DFT results

| Crystal | Symmetry | System | Theory | Remark | Formation energy [eV] |
|---|---|---|---|---|---|
| tetragonal MgPt₄PdSb | P4/mmm | neutral missing Pt atom (VPt), 28-atom supercell, elemental reference states | HSE | doubtful: it includes the strain energy of another functional's geometry | 1.64 |
| orthorhombic selenium | P2₁2₁2₁ | neutral Se self-interstitial (Seᵢ), 32-atom supercell, elemental reference states | LDA | doubtful: it includes the strain energy of another functional's geometry | -0.08 |
| rhombohedral ordered Mg₀.₅Cd₀.₂₅Zn₀.₂₅Te | R3m | neutral missing Te atom (VTe) (next to 1 Cd and 3 Zn), 32-atom supercell, elemental reference states | r²SCAN | - | 3.04 |
| Sr3Ni4Ge4 | I-43m | neutral Sr vacancy, 33-atom cell, from the pure elements | MACE-MPA-0 (machine-learned potential) | - | 2.02 |
| hexagonal BaPdP | P6̄m2 | neutral Pd antisite on the P site (PdP), 24-atom supercell, elemental reference states | r2SCAN+SOC | doubtful: it includes the strain energy of another functional's geometry | 1.83 |
| tetragonal ordered KNa₀.₅Li₀.₅Te | P4̄m2 | neutral Na antisite on the Li site (NaLi), 48-atom supercell, elemental reference states | r2SCAN+D3(BJ)-ATM | - | 0.09 |
| rhombohedral Nb₃CN₂ | R32 | neutral missing Nb atom (VNb) (site 1 of 2), 48-atom supercell, elemental reference states | HSE | doubtful: it includes the strain energy of another functional's geometry | 3.94 |
| hexagonal Sc₃SnN₂ | P6₃/mmc | neutral Sc antisite on the Sn site (ScSn), 36-atom supercell, elemental reference states | LDA | doubtful: it includes the strain energy of another functional's geometry | 1.91 |
| tetragonal ScAl₂Si | I4̄m2 | neutral missing Sc atom (VSc), 36-atom supercell, elemental reference states | OFR2 | doubtful: it includes the strain energy of another functional's geometry | 2.06 |
| tetragonal Pd₉In₂Sb | P4/mmm | neutral missing Pd atom (VPd) (site 4 of 4), 24-atom supercell, elemental reference states | PET-MAD-S 1.6 (machine-learned potential) | - | 1.13 |
| rhombohedral ordered In₀.₅Al₂.₅N₂As | R3 | neutral missing As atom (VAs) (next to 4 Al), 48-atom supercell, elemental reference states | MACE-MPA-0 (machine-learned potential) | - | 2.41 |
| trigonal Y₃IrNi₂Al₃ | P31m | neutral Ni antisite on the Y site (NiY), 27-atom supercell, elemental reference states | HSE | doubtful: it includes the strain energy of another functional's geometry | 2.16 |
| W3Mo3RuIr | R3 | neutral W vacancy, 32-atom cell, from the pure elements | PET-MAD-S 1.6 (machine-learned potential) | - | 2.67 |
| Mg4Sn3Ge3O16 | P3m1 | neutral O vacancy (next to 2 Ge and 1 Mg), 26-atom cell, from the pure elements | r2SCAN+D3(BJ)-ATM | - | 4.55 |
| tetragonal Ca₂Ir₄ZnGe₃ | P4̄m2 | neutral Ge antisite on the Ir site (GeIr) (site 2 of 3), 30-atom supercell, elemental reference states | r²SCAN | - | 2.20 |
| HZn2BO4 | P21 | neutral B vacancy, 32-atom cell, from the pure elements | SevenNet-l3i5 (machine-learned potential) | - | 9.69 |
| rhombohedral ordered AlP₀.₄Sb₀.₆ | R3m | neutral missing Sb atom (VSb) (site 1 of 3), 70-atom supercell, elemental reference states | LDA | doubtful: it includes the strain energy of another functional's geometry | 2.94 |
| rhombohedral YSc₆InN₈ | R3m | neutral missing N atom (VN) (site 1 of 8), 48-atom supercell, elemental reference states | GGA-PBEsol | - | 3.28 |
| CoCuAl4 | P3m1 | neutral Cu-on-Al antisite (next to 6 Al, 3 Co and 3 Cu), 24-atom cell, from the pure elements | r²SCAN | - | 0.55 |
| monoclinic Ti₅Te₈ | C2/m | neutral missing Te atom (VTe) (site 1 of 3), Te-rich case, periodic cell with 26 atoms | PET-MAD-S 1.6 (machine-learned potential) | - | 2.80 |
| orthorhombic ZrPdSi | Pnma | neutral missing Zr atom (VZr), 24-atom supercell, elemental reference states | vdW-DF3-opt2 | - | 4.28 |
| monoclinic Ti₇CN₆ | C2/m | neutral missing N atom (VN) (site 2 of 3), 42-atom supercell, elemental reference states | r2SCAN+rVV10 | - | 3.18 |
| monoclinic Ti₁₀PdSb₅ | C2 | neutral missing Ti atom (VTi) (6-fold site), 32-atom supercell, elemental reference states | HSE | doubtful: it includes the strain energy of another functional's geometry | 2.01 |
| orthorhombic Co₅NiCu₂ | Pmm2 | neutral Co antisite on the Cu site (CoCu) (next to 10 Co and 2 Cu), 32-atom supercell, elemental reference states | SevenNet-l3i5 (machine-learned potential) | - | -0.35 |